First-principles data

At the DFT (PBE) level, neutral arsenic on the phosphorus site (As_P) (next to 4 Al) in orthorhombic Al7GaP4As4 in #25 (32 atoms per supercell) shows an average outward breathing displacement of the defect's nearest neighbours of 0.067 Å and a largest displacement of a host atom of 0.068 Å.
At the DFT (PBE) level, a neutral bromine vacancy (V_Br) in rhombohedral Hg2PBr in #160 (28 atoms per supercell) shows an average outward breathing displacement of the defect's nearest neighbours of 0.422 Å and a largest displacement of a host atom of 0.526 Å.
According to DFT (PBEsol), a neutral gallium vacancy (V_Ga) (site 7 of 7) in triclinic ordered In0.125Ga0.875As in #1 (32 atoms per supercell) has an average outward breathing displacement of the defect's nearest neighbours of -0.284 Å and a largest displacement of a host atom of 0.445 Å.
According to DFT-LDA, a neutral aluminum vacancy (V_Al) (site 2 of 2) in monoclinic InGaAl2O6 in #8 (30 atoms per supercell) has an average outward breathing displacement of the defect's nearest neighbours of 0.185 Å and a largest displacement of a host atom of 0.404 Å.
According to PBE+D3(BJ), a neutral aluminum vacancy (V_Al) in trigonal SbAlSe3 in #156 (35 atoms per supercell) has an average outward breathing displacement of the defect's nearest neighbours of -0.043 Å and a largest displacement of a host atom of 0.201 Å.
According to DFT (PBEsol), a neutral Co-on-Ti antisite in CuCoTiO4 in Imma (28-atom cell) has an average outward breathing displacement of the defect's nearest neighbours of -0.052 Å and a largest displacement of a host atom of 0.099 Å.
According to DFT (PBE), a neutral oxygen vacancy (V_O) (4-fold site) in rhombohedral Cd2HfZrO6 in #146 (30 atoms per supercell) has an average outward breathing displacement of the defect's nearest neighbours of -0.199 Å and a largest displacement of a host atom of 0.684 Å.
According to DFT (PBE), a neutral Cd vacancy in MgCdZn2S4 in P3m1 (32-atom cell) has an average outward breathing displacement of the defect's nearest neighbours of -0.146 Å and a largest displacement of a host atom of 0.180 Å.
According to DFT (PBE), a neutral tantalum vacancy (V_Ta) in monoclinic TaNbO5 in #6 (28 atoms per supercell) has an average outward breathing displacement of the defect's nearest neighbours of 0.132 Å and a largest displacement of a host atom of 0.586 Å.
According to DFT (PBEsol), a neutral carbon vacancy (V_C) (next to 4 Nb and 2 W) in tetragonal W2Nb2C3 in #139 (35 atoms per supercell) has an average outward breathing displacement of the defect's nearest neighbours of -0.016 Å and a largest displacement of a host atom of 0.153 Å.
At the r2SCAN meta-GGA level, a neutral magnesium vacancy (V_Mg) (site 2 of 4) in monoclinic Mg4ZnCdO6 in #6 (24 atoms per supercell) shows an average outward breathing displacement of the defect's nearest neighbours of 0.136 Å and a largest displacement of a host atom of 0.183 Å.
According to r2SCAN meta-GGA, a neutral Al vacancy (site 2 of 2) in C14 ZrAl2 in P63/mmc (36-atom cell) has an average outward breathing displacement of the defect's nearest neighbours of -0.157 Å and a largest displacement of a host atom of 0.169 Å.